Calculated properties

CCSD(T)//ωB97X-D3(BJ) gives the gas-phase dissociation ZnCl(O2CH) → Zn(O2CH) + Cl (remark: not checked against measurements) a bond dissociation energy at 0 K of 4.48 eV.
r²SCAN molecular dynamics gives one impact of a neutral 5 eV Ar atom on C(0001) (graphite) (incident at 45° from the normal, on a line that passes 1.26 Å from C at the top and 0.43 Å from C at the top, slab at 0 K, depths below the host's highest atom, negative above it) (remark: one trajectory, not a mean) a distance from the projectile to its nearest atom (at 1.3 fs) of 3.49 Å, a distance from the projectile to its nearest atom (at 15.6 fs) of 3.01 Å, a distance from the projectile to its nearest atom (at 28.6 fs) of 2.57 Å, a distance from the projectile to its nearest atom (at 44.2 fs) of 2.31 Å, a distance from the projectile to its nearest atom (at 62.4 fs) of 2.54 Å and a distance from the projectile to its nearest atom (at 80.6 fs) of 2.82 Å.
PBEsol on r²SCAN geometries gives interstitial Ru in amorphous Zn2SiO4 (charge -1, Fermi level at mid-gap, mean over cells' lowest sites) (remark: not checked against measurements; a learned potential made the glass; charge or spin leaves the guest in some cells) a solution energy (against bulk Ru) of 4.70 eV and a solution energy (against a free Ru atom) of -3.07 eV.
rev-vdW-DF2 gives Mo in place of one Ni atom 4.2 Å below the Al/Ni-terminated NiAl(110) surface a height of Mo above the clean surface's top atoms of -4.11 Å, a displacement of Mo from the lattice site of 0.05 Å, a distance from Mo to the nearest Al of 2.55 Å, a distance from Mo to the nearest Ni of 2.89 Å, a Bader charge of Mo of -2.20 e and a largest displacement of a host atom of 0.12 Å.
transition-state theory on rev-vdW-DF2//r²SCAN+rVV10 predicts that (1-ethyl-1,4-cyclohexadiene)(ethylbenzene)ruthenium adsorbed on a full inhibitor layer of butylphosphonic acid (bound by BuPO3H2 + OH* → PC4H10O3* + H2O; 3.4 per nm²) on amorphous SiO2 with 4.1 OH per nm² (1.45 nm² cell, gas at 10 Pa) (remark: not checked against measurements; one patch of a glass that a learned potential made; the slab has a lower form; with estimated vibrations) has a log10 of the equilibrium fractional coverage by the intact molecule, ignoring reactions (250 °C) of -8.8.
transition-state theory on optB88-vdW//r²SCAN+rVV10 gives tricarbonyl(cycloheptatriene)molybdenum adsorbed on a full inhibitor layer of aniline (bound by aniline → C6H6N* + ½ H2; 2.6 per nm²) on bare molybdenum(110) (1.54 nm² cell) (remark: not checked against measurements; its electronic state is in doubt; with estimated vibrations) a Arrhenius activation energy of molecular desorption (250 °C) of 0.71 eV, a log10 of the rate constant of molecular desorption in s⁻¹ (150 °C) of 9.5, a log10 of the rate constant of molecular desorption in s⁻¹ (250 °C) of 11.1 and a log10 of the rate constant of molecular desorption in s⁻¹ (350 °C) of 12.2.
scalar-relativistic r²SCAN gives the isolated neutral Be–Fe diatomic system (lowest electronic state found, positive if the Fe end is positive) a dipole moment (1.4 Å apart) of 1.38 D, a dipole moment (1.5 Å apart) of 1.68 D, a dipole moment (1.6 Å apart) of 1.92 D, a dipole moment (1.8 Å apart) of 1.38 D and a dipole moment (2 Å apart) of 1.31 D.
rev-vdW-DF2 predicts that ethanol adsorbed on clean Pt(111) (coverage 0.94 per nm², intact) (remark: the same calculation in r2SCAN+rVV10 missed its lab check) has an adsorption energy (negative if bound) of -0.66 eV.
HSE06 ΔSCF on r²SCAN+rVV10 geometries predicts that a C atom (in C3H9OSi; bonded to 3 H and O) of reacted SiMe3(OMe) (split into C3H9OSi (on Al and O) and CH3 (on Al)) on pristine (0001) facet of α-phase Al2O3 (coverage 0.73 per nm²) (remark: not checked against measurements; other products may be lower) has a core-level C 1s binding-energy shift (relative to C bonded to 3 H and O in gaseous SiMe3(OMe)) of 0.13 eV.
RPBE predicts that Ti(0001)-supported Ag2 cluster (lowest form found, unreacted with the surface) (remark: the same calculation in r2SCAN+rVV10 missed its lab check; the slab's magnetism may be an artefact) has a binding energy per atom against isolated adatoms (positive if bound) of 0.05 eV, an energy to detach one atom as an isolated adatom of 0.10 eV, an energy per atom relative to the bulk metal of -0.44 eV and a binding energy per atom against free atoms (positive if bound) of 2.46 eV.
optB88-vdW//r²SCAN+rVV10 gives tetrakis(dimethylamido)hafnium adsorbed on a full inhibitor layer of pyridine (bound by pyridine → C5H4N* + ½ H2; 4.7 per nm²) on bare copper(111) (1.48 nm² cell) (remark: not checked against measurements) a molecular adsorption energy (negative if bound) of -0.82 eV.
LAK on r²SCAN geometries gives an O atom (bonded to 1 In and 2 Zn; to 2 In and 2 Zn without the defect; 3.97 Å from the defect) at an O vacancy (charge +2; the missing O was bonded to 1 Ga and 3 Zn; nearest metals Zn at 2.1 Å, Zn at 2.1 Å, Ga at 2.1 Å, Zn at 2.3 Å and Ga at 3.1 Å) in InGaZnO4 in the amorphous phase (remark: such values missed their lab check; a learned potential made the glass) a quadrupole coupling C_Q of ¹⁷O of 4.85 MHz.
r²SCAN+rVV10 predicts that the reaction N2(g) → N2* (addition to dangling bonds; one N atom bonds to each site) at two neighbouring top atoms (bare Si and bare Si) on 4H-SiC(0001), otherwise H-terminated (0.98 nm² cell) (remark: this method missed its lab check on barriers; a spin crossing wasn't calculated; its electronic state is in doubt) has an activation barrier (from the adsorbed state) of 0.13 eV, a transition-state energy (relative to the separated reactants) of 0.01 eV, a reverse barrier of 0.64 eV and an overall barrier (largest rise from any state to a later one) of 0.13 eV.
B2GP-PLYP-D3(BJ)//ωB97X-D3(BJ) gives the gas-phase dissociation disilazane → NSi2H6 + H (remark: not checked against measurements) a bond dissociation energy at 0 K of 4.63 eV.
TASK predicts that Al on Si's site near the interface of nitrided SiO2 on the polar faces of 4H-SiC (3.1 Å into the 4H-SiC from interface 1, the Si face, (0001), of 4H-SiC against nitrided SiO2) (remark: one site in one model; shallow levels aren't counted) has a stable charge across the gap of 4H-SiC of -1 e.
optB88-vdW//rev-vdW-DF2 gives *CH2CH → *C2H2 + *H on the Al/Rh-terminated RhAl(110) facet (remark: not checked against measurements) a reaction energy (each species adsorbed separately) of -0.34 eV.